First-principles data

non-crystalline InGaZnO4 formed by cooling at 270 kelvin per picosecond, Ga atom (bonded to 4 O; 3.89 Å from the defect) at two interstitial H from a split H2 (charge 0; as one H on metal and a hydroxyl; the metals nearest to either H are Zn at 1.7 Å, In at 2.1 Å, Zn at 2.5 Å, Zn at 2.5 Å and In at 2.7 Å) / HSE06 on r2SCAN geometries (remark: such values missed their lab check; a learned potential made the glass) / ⁷¹Ga C_Q: -19.1 MHz
amorphous In-Ga-Zn-O (In:Ga:Zn = 3:1:2), Ga atom (bonded to 4 O; 3.15 Å from the defect) at an O vacancy (charge +2; the missing O was bonded to 2 In and 1 Zn; nearest metals Zn at 2.2 Å, In at 2.6 Å, In at 2.6 Å, Zn at 2.9 Å and In at 3.1 Å) / r²SCAN (remark: such values missed their lab check; a learned potential made the glass) / ⁷¹Ga C_Q: -10.1 MHz / asymmetry parameter η of the electric field gradient tensor: 0.60
amorphous Ga-Zn oxide (Ga:Zn = 5:1), Ga atom (bonded to 5 O; 3.07 Å from the defect) at an O vacancy (charge 0; the missing O was bonded to 3 Ga; nearest metals Ga at 1.5 Å, Ga at 1.6 Å, Ga at 2.8 Å, Ga at 3.1 Å and Ga at 3.7 Å) / HSE06 on r2SCAN geometries (remark: such values missed their lab check; a learned potential made the glass) / ⁷¹Ga C_Q: 12.7 MHz
amorphous Ga-Zn-O with Ga:Zn = 2:1, Ga atom (bonded to 4 O; to 5 O without the defect; 2.15 Å from the defect) at interstitial H (charge -1; as a hydroxyl; nearest metals Ga at 2.2 Å, Ga at 2.2 Å, Zn at 2.4 Å, Ga at 2.9 Å and Ga at 3.1 Å) / r²SCAN (remark: such values missed their lab check; a learned potential made the glass; metals trap two of the electrons) / ⁷¹Ga C_Q: -10.0 MHz / asymmetry parameter η of the electric field gradient tensor: 0.68
amorphous In-Ga-Zn oxide (In:Ga:Zn = 3:2:1), Ga atom (bonded to 4 O; 3.74 Å from the defect) at an O vacancy (charge 0; the missing O was bonded to 3 In; nearest metals In at 1.7 Å, In at 2.0 Å, In at 2.3 Å, Ga at 3.0 Å and Ga at 3.5 Å) / LAK on r2SCAN geometries (remark: such values missed their lab check; a learned potential made the glass) / ⁷¹Ga C_Q: -16.8 MHz
amorphous In-Ga-Zn oxide (In:Ga:Zn = 2:3:1), Ga atom (neighbours O at 1.91, 1.94, 1.95 and 2.01 Å; H at 1.65 Å; nearest metal In at 2.87 Å; 1.65 Å from the defect) at an O vacancy with one H 2.0 Å away (charge -1; as H on metal; the missing O was bonded to 1 In and 2 Ga; the metals nearest to the vacant site are In at 1.5 Å, Ga at 2.0 Å, Ga at 2.6 Å, Zn at 3.3 Å and Ga at 3.4 Å) / r²SCAN (remark: such values missed their lab check; a learned potential made the glass; it may ionize in a larger cell; metals trap two of the electrons, and in HSE06 such forms are almost never as stable as charge +1) / ⁷¹Ga C_Q: -12.6 MHz / asymmetry parameter η of the electric field gradient tensor: 0.83
amorphous In-Ga-O with In:Ga = 1:1, Ga atom (bonded to 5 O at 1.83 to 2.13 Å), pristine, quenched model 6 / r²SCAN (remark: such values missed their lab check; a learned potential made the glass) / ⁷¹Ga C_Q: -13.2 MHz / asymmetry parameter η of the electric field gradient tensor: 0.85
amorphous In-Ga-Zn-O (In:Ga:Zn = 1:1:2), Ga atom (bonded to 4 O; 3.74 Å from the defect) at an O vacancy (charge 0; the missing O was bonded to 1 Ga and 3 Zn; nearest metals Ga at 1.4 Å, Zn at 1.7 Å, Zn at 1.7 Å, Zn at 2.3 Å and Zn at 3.3 Å) / r²SCAN (remark: such values missed their lab check; a learned potential made the glass) / ⁷¹Ga C_Q: 22.1 MHz / asymmetry parameter η of the electric field gradient tensor: 0.58
amorphous In-Ga-Zn oxide (In:Ga:Zn = 1:2:1), Ga atom (bonded to 4 O; 3.25 Å from the defect) at an O vacancy holding two H (charge 0; as two H on metals; the missing O was bonded to 2 Ga and 1 Zn; nearest metals Ga at 1.7 Å, Zn at 2.6 Å, Ga at 2.6 Å, Ga at 3.1 Å and Ga at 3.1 Å) / LAK on r2SCAN geometries (remark: such values missed their lab check; a learned potential made the glass; includes a lasting rearrangement of the glass) / ⁷¹Ga C_Q: 10.8 MHz
amorphous In-Ga-O with In:Ga = 1:2, Ga atom (bonded to 4 O; 2.69 Å from the defect) at interstitial H (charge -1; as H on metal; nearest metals In at 1.8 Å, In at 2.0 Å, Ga at 2.7 Å, Ga at 2.9 Å and Ga at 3.0 Å) / r²SCAN (remark: such values missed their lab check; a learned potential made the glass; usually not the lowest form at this charge) / ⁷¹Ga C_Q: -15.7 MHz / asymmetry parameter η of the electric field gradient tensor: 0.72
amorphous In-Ga-Zn-O (In:Ga:Zn = 1:4:1), Ga atom (neighbours O at 1.84, 1.84, 1.85 and 1.86 Å; nearest metal Zn at 3.02 Å; 2.39 Å from the defect) at interstitial H (charge +1; as a hydroxyl; nearest metals Ga at 2.4 Å, Zn at 2.5 Å, Ga at 3.1 Å, Ga at 3.2 Å and Ga at 3.3 Å) / LAK on r2SCAN geometries (remark: such values missed their lab check; a learned potential made the glass; includes a lasting rearrangement of the glass) / ⁷¹Ga C_Q: 10.4 MHz / asymmetry parameter η of the electric field gradient tensor: 0.64
amorphous In-Ga-Zn oxide (In:Ga:Zn = 4:1:1), Ga atom (bonded to 4 O; 3.91 Å from the defect) at interstitial H (charge -1; as H on metal; nearest metals Zn at 1.6 Å, In at 2.4 Å, Ga at 2.9 Å, In at 3.0 Å and In at 3.0 Å) / LAK on r2SCAN geometries (remark: such values missed their lab check; a learned potential made the glass; usually not the lowest form at this charge) / ⁷¹Ga C_Q: -16.6 MHz
amorphous In-Ga oxide (In:Ga = 2:1), Ga atom (bonded to 5 O; 3.38 Å from the defect) at an O vacancy holding one H (charge +1; as H on metal; the missing O was bonded to 2 In and 2 Ga; nearest metals Ga at 1.8 Å, In at 2.2 Å, Ga at 2.3 Å, In at 2.4 Å and Ga at 3.4 Å) / r²SCAN (remark: such values missed their lab check; a learned potential made the glass; the structure isn't a minimum in HSE06) / ⁷¹Ga C_Q: 8.4 MHz / asymmetry parameter η of the electric field gradient tensor: 0.48
amorphous In-Ga-Zn-O (In:Ga:Zn = 2:1:2), Ga atom (bonded to 4 O and 1 H; to 4 O without the defect; 2.03 Å from the defect) at interstitial H (charge -1; as H on metal; nearest metals Zn at 1.7 Å, Ga at 2.0 Å, Zn at 2.0 Å, Ga at 3.1 Å and Zn at 3.2 Å) / r²SCAN (remark: such values missed their lab check; a learned potential made the glass; usually not the lowest form at this charge) / ⁷¹Ga C_Q: -23.7 MHz / asymmetry parameter η of the electric field gradient tensor: 0.36
amorphous In-Ga oxide (In:Ga = 1:5), Ga atom (bonded to 4 O; 3.85 Å from the defect) at an O vacancy (charge 0; the missing O was bonded to 1 In and 2 Ga; nearest metals Ga at 1.3 Å, Ga at 1.8 Å, In at 2.4 Å, Ga at 3.3 Å and Ga at 3.6 Å) / HSE06 on r2SCAN geometries (remark: such values missed their lab check; a learned potential made the glass) / ⁷¹Ga C_Q: -17.6 MHz
amorphous Ga-Zn-O with Ga:Zn = 1:2, Ga atom (bonded to 4 O; 3.29 Å from the defect) at interstitial H (charge +1; as a hydroxyl; nearest metals Zn at 2.5 Å, Ga at 2.5 Å, Zn at 2.6 Å, Zn at 2.9 Å and Zn at 3.1 Å) / HSE06 on r2SCAN geometries (remark: such values missed their lab check; a learned potential made the glass; the sign means little, as η is near 1) / ⁷¹Ga C_Q: 5.7 MHz
amorphous Ga-Zn-O with Ga:Zn = 1:1, Ga atom (neighbours O at 1.81, 1.83 and 1.94 Å; H at 1.61 Å; nearest metal Ga at 3.05 Å; 1.61 Å from the defect) at an O vacancy holding two H (charge 0; as two H on metals; the missing O was bonded to 1 Ga and 2 Zn; nearest metals Ga at 1.8 Å, Zn at 2.0 Å, Zn at 2.1 Å, Zn at 2.8 Å and Zn at 3.7 Å) / HSE06 on r2SCAN geometries (remark: such values missed their lab check; a learned potential made the glass) / ⁷¹Ga C_Q: 17.8 MHz / asymmetry parameter η of the electric field gradient tensor: 0.17
non-crystalline Ga2O3, Ga atom (bonded to 4 O; 2.85 Å from the defect) at interstitial H (charge -1; as H on metal; nearest metals Ga at 1.5 Å, Ga at 2.5 Å, Ga at 2.8 Å, Ga at 3.2 Å and Ga at 3.4 Å) / LAK on r2SCAN geometries (remark: such values missed their lab check; a learned potential made the glass; usually not the lowest form at this charge) / ⁷¹Ga C_Q: 32.8 MHz
amorphous In-Ga-Zn-O (In:Ga:Zn = 2:1:3), Ga atom (bonded to 4 O; 2.84 Å from the defect) at interstitial H (charge +1; as a hydroxyl; nearest metals Ga at 2.5 Å, In at 2.5 Å, Ga at 2.8 Å, Zn at 2.9 Å and In at 2.9 Å) / LAK on r2SCAN geometries (remark: such values missed their lab check; a learned potential made the glass) / ⁷¹Ga C_Q: -11.8 MHz
amorphous In-Ga-Zn oxide (In:Ga:Zn = 1:3:2), Ga atom (bonded to 5 O at 1.89 to 2.08 Å), defect-free, quenched sample 8 / HSE06 on r2SCAN geometries (remark: such values missed their lab check; a learned potential made the glass) / ⁷¹Ga C_Q: 11.3 MHz
amorphous In-Ga-Zn oxide (In:Ga:Zn = 1:3:6), Ga atom (bonded to 4 O at 1.82 to 1.87 Å) (the lower in coupling of 2 such), defect-free, quenched sample 8 / HSE06 on r2SCAN geometries (remark: such values missed their lab check; a learned potential made the glass) / ⁷¹Ga C_Q: 10.6 MHz
amorphous In-Ga-O with In:Ga = 3:1, Ga atom (bonded to 5 O; 3.61 Å from the defect) at an O vacancy (charge +2; the missing O was bonded to 3 In; nearest metals In at 2.4 Å, In at 2.6 Å, In at 2.8 Å, In at 2.8 Å and Ga at 2.9 Å) / HSE06 on r2SCAN geometries (remark: such values missed their lab check; a learned potential made the glass; the sign means little, as η is near 1) / ⁷¹Ga C_Q: 21.4 MHz
amorphous In-Ga-Zn-O (In:Ga:Zn = 1:1:4), Ga atom (bonded to 5 O; to 4 O without the defect; 2.71 Å from the defect) at interstitial H (charge -1; as a hydroxyl; nearest metals Zn at 2.4 Å, Ga at 2.6 Å, Zn at 2.6 Å, Ga at 2.7 Å and Zn at 2.8 Å) / r²SCAN (remark: such values missed their lab check; a learned potential made the glass; the structure isn't a minimum in HSE06; it may ionize in a larger cell; metals trap two of the electrons, and in HSE06 such forms are almost never as stable as charge +1; includes a lasting rearrangement of the glass; the sign means little, as η is near 1) / ⁷¹Ga C_Q: 19.1 MHz / asymmetry parameter η of the electric field gradient tensor: 0.99